At the HISS level, a strontium-for-hafnium substitution (Sr<sub>Hf</sub>) in monoclinic hafnium dioxide (μ<sub>tot</sub>(q = +2) = 2 μB, μ<sub>tot</sub>(q = +1) = 1 μB, q = +1 in a metastable atomic configuration) (remark: the host also self-traps holes; such barriers missed their lab check, and real ones can be far lower) shows a classical hole capture barrier at charge +1 from the configuration coordinate diagram of 0.04 eV and an E<sub>b</sub> (Marcus), hole capture, q = +1 of 0.04 eV.